DFT results

At the DFT-r2SCAN level, Mg2CdSe3 [Cc] shows an enthalpy of formation of -1.23 eV per atom.
According to MACE-MPA-0+D3(BJ) (machine-learned potential), SnSrS3 [R-3] has an enthalpy of formation of -1.19 eV per atom.
At the DFT-PBEsol level, HHgOF [Pmn21] shows an enthalpy of formation of -1.05 eV per atom.
According to DFT-r2SCAN, SnPtMg2 [P4/mmm] has an enthalpy of formation of -0.53 eV per atom.
According to DFT (LDA), LaScRhSi2 [I-4m2] (remark: doubtful: it includes the strain energy of another functional's geometry) has an enthalpy of formation of -0.93 eV per atom.
According to PET-MAD-S 1.6 (machine-learned potential), CaLa4Ag5 [P4/mmm] has an enthalpy of formation of -0.27 eV per atom.
At the PET-OMat-S (machine-learned potential) level, IrNiSi [P4/nmm] shows an enthalpy of formation of -0.49 eV per atom.
According to vdW-DF2, Nb5Pd4As4 [I4/m] (remark: doubtful: it includes the strain energy of another functional's geometry) has an enthalpy of formation of -0.17 eV per atom.
At the DFT-PBEsol level, Sc4SbTe2S2 [C2/m] shows an enthalpy of formation of -1.48 eV per atom.
According to WC, BaSbAsP [C2] (remark: doubtful: it includes the strain energy of another functional's geometry) has an enthalpy of formation of -0.60 eV per atom.
According to PBEsol+D3(BJ), Ga4TeSe2S [Pm] (remark: doubtful: it includes the strain energy of another functional's geometry) has an enthalpy of formation of -0.48 eV per atom.
At the SevenNet-0 (machine-learned potential) level, Ni2Ta3 [I4/mmm] shows an enthalpy of formation of -0.22 eV per atom.
Experiment gives Rb2TiBr6 (Fm-3m) a formation enthalpy of -1517 kJ/mol, or -1.747 eV/atom. At the DFT-PBEsol level, Rb2TiBr6 [Fm-3m] shows an enthalpy of formation of -1.65 eV per atom.
At the vdW-DF-cx level, InMgCsAs2 [C2/m] (remark: doubtful: it includes the strain energy of another functional's geometry) shows an enthalpy of formation of -0.50 eV per atom.
According to DFT-r2SCAN, InAgAu2Sb [P3m1] has an enthalpy of formation of -0.05 eV per atom.
According to DFT-r2SCAN, CdMn3Mg4S4Te4 [Cm] has an enthalpy of formation of -1.05 eV per atom.